Computed values

orthorhombic SnGe₂SiO₈ (space group #35) by DFT (PBE) (remark: doubtful: it includes the strain energy of another functional's geometry) → energy of formation -1.65 eV per atom
rhombohedral MgGeN₂ (space group #166), +1.6% [0001] uniaxial strain by DFT (PBE) → mean transverse strain -0.122 %